crystal & case & method & remark & ¹⁷O isotropic hyperfine coupling constant [MHz] & ¹⁷O dipolar hyperfine coupling T (A∥ = a$_{iso}$ + 2T) [MHz] & ¹⁷O C$_{Q}$ [MHz] & Voronoi spin population of the atom [electrons] \\
\hline
α-quartz silica & Mg$_{\mathrm{Si}}$–F$_{\mathrm{O}}$ complex, charge 0, spin 1/2, about C1 symmetry, nucleus: O with 1 Si at 1.67 Å and 1 Mg at 1.99 Å, with the most spin & DD-PBE0 on HSE06 geometries & HSE06, which gave the structure, may spread the hole too far & -55.1 & -136 & -15.7 & 0.928 \\